crystal & space group & theory & rigidity modulus [GPa] & Young's modulus (Y) [GPa] \\
\hline
Mo$_{3}$Al$_{2}$O$_{8}$ & P6$_{3}$mc & r2SCAN meta-GGA & 94 & 247 \\
Mn$_{2}$B$_{2}$H & I4$_{1}$/amd & r2SCAN meta-GGA & 146 & 354 \\